## orthorhombic BaAlGaSe4 (space group Ama2), -3% uniaxial deformation along [001]
PET-OMat-S+D3(BJ) (machine-learned potential) results
strain energy E_s: 5.370 meV atom⁻¹
axial stress under uniaxial loading (tensile positive): -1.996 GPa